Al2NP (R3m), -2.25% uniaxial strain along [0001] by PET-OMat-S+D3(BJ) (machine-learned potential) (remark: without LO-TO splitting) -> top zone-centre optical mode 669 1/cm
α-Ti (P63/mmc), -2.4% biaxial strain in the (0001) plane, other dimensions held by DFT (r2SCAN) (remark: without LO-TO splitting) -> top zone-centre optical mode 198 1/cm
Sc3PO7 (R3m) by MACE-MPA-0 (machine-learned potential) (remark: without LO-TO splitting) -> top zone-centre optical mode 976 1/cm
K3Cl2Br (P-6m2) by DFT (PBE) (remark: without LO-TO splitting) -> top zone-centre optical mode 180 1/cm